{"formula": "ordered LiTa0.5Nb0.5O3", "sg": "R3", "case": "under biaxial strain of +1.5% in the (10-10) plane", "xc": "HSE06@PBE", "theoretical smallest direct gap [eV]": 6.049}
{"formula": "Bi2Mn2Fe2O9", "sg": "P21/c", "xc": "PBE+U", "maximum local spin moment [μB]": 4.190}
{"formula": "zirconium silicon selenide", "sg": "P4/nmm", "xc": "r²SCAN", "remark": "doubtful", "elastic stiffness c44 [GPa]": 84.25, "polycrystalline Poisson's ratio ν (Hill average)": 0.220, "longitudinal sound velocity vl (polycrystalline) [km/s]": 5.863, "aggregate shear-wave velocity VS [km/s]": 3.513, "Debye temperature derived from elastic moduli [K]": 436.6}
{"formula": "Li2NbBiO6", "sg": "R3", "xc": "LDA", "remark": "without LO-TO splitting", "highest phonon wavenumber at q = 0 (without LO–TO splitting) [cm⁻¹]": 728}
{"formula": "InAlPCl", "sg": "R3m", "case": "at the lattice parameters of AuAlPCl", "xc": "r²SCAN+D3(BJ)", "density of states within about 0.2 eV of the Fermi energy [states/eV per atom]": 0.098}
{"formula": "germanium(IV) sulfide", "sg": "Ibam", "case": "under biaxial strain of +2.4% in the (001) plane", "xc": "HSE06+D3(BJ)", "theoretical band gap [eV]": 3.20, "experiment": "unstrained GeS2 (phase not stated): band gap = 3.4 eV"}
{"formula": "HgZnSe2", "sg": "P3m1", "case": "P3m1 order with 25% unlike pairs", "xc": "GGA-PBE", "volume per atom [Å³/atom]": 27.1}
{"formula": "Ti3MoN4", "sg": "Cmmm", "xc": "SCAN", "remark": "doubtful: it includes the strain energy of another functional's geometry", "enthalpy of formation [eV per atom]": -1.56}
{"formula": "Hf4Zr3N7", "sg": "R-3m", "case": "+0.5% [0001] uniaxial strain", "xc": "MACE-MPA-0 (machine-learned potential)", "strain energy [meV/atom]": 0.248, "uniaxial stress (+ tensile, − compressive) [GPa]": 1.324}
{"formula": "Ge3Hf3N8", "sg": "Pm", "xc": "GGA-PBEsol", "remark": "doubtful", "directional harmonic mean hole mass ⟨1/mh*⟩⁻¹ [m_0]": 1.357}
{"formula": "HfNb4C2N3", "sg": "R3m", "xc": "SCAN", "density of states within about 0.2 eV of the Fermi energy [states/eV per atom]": 0.372}
{"formula": "ordered Ta0.5Nb0.5As0.5P0.5", "sg": "Imm2", "case": "under biaxial strain of +0.75% in the (001) plane", "xc": "r²SCAN", "volume per atom [Å³/atom]": 16.8}